Calculated properties

At the r2SCAN meta-GGA level, Ag4InSb (F-43m) shows a calculated band gap with SOC of 0.00 eV.

According to HSE06 hybrid DFT, SnHg2GeAs4 (I-4, no. 82) has a calculated band gap with SOC of 0.00 eV.

According to r2SCAN meta-GGA, Pt3NaO6 (Cmmm, no. 65) has a calculated band gap with SOC of 0.00 eV.

At the r2SCAN+rVV10 level, SnLa6Se3S2 (C2/m, no. 12) shows a calculated band gap with SOC of 0.00 eV.

At the r2SCAN meta-GGA level, Sc2Fe3Ir (P63/mmc) shows a calculated band gap with SOC of 0.00 eV.

At the r2SCAN meta-GGA level, Al3Ta3Ti2 (Pmmm, no. 47) shows a calculated band gap with SOC of 0.00 eV.

According to r2SCAN meta-GGA, NiZr3Sc3Te2 (P-62m, no. 189) has a calculated band gap with SOC of 0.00 eV.

At the r2SCAN+rVV10 level, Zn3La4Sb8 (I-42m, no. 121) shows a calculated band gap with SOC of 0.00 eV.